RbKSe3 [Cmc21] by r²SCAN+rVV10 shifted to the HSE06 gap => index of refraction along a at a wavelength of 589 nm 3.38, n$_{b}$(589 nm) 2.16, refractive index n in the crystallographic c direction at λ = 589 nm 2.58